Sr2NH in #166, ε_[11-20] = +2.4%, uniaxial by PBE+D4 -> E(ε) − E(0) 3.160 meV per atom, uniaxial stress (+ tensile, − compressive) 2.212 GPa
D022 Al3V, under uniaxial strain of +4.5% in the [110] direction, other dimensions fixed by PET-OMAD-S (machine-learned potential) -> E(ε) − E(0) 21.58 meV per atom, uniaxial stress (+ tensile, − compressive) 10.31 GPa
4H hexagonal Ag, under biaxial strain of -3% in the (0001) plane by DFT (PBEsol) (remark: doubtful) -> E(ε) − E(0) 25.10 meV per atom
cubic InP in #216, +1.5% biaxial (111) strain at constant perpendicular cell length by WC -> E(ε) − E(0) 5.582 meV per atom, ⟨σ_∥⟩ (tension positive) 2.223 GPa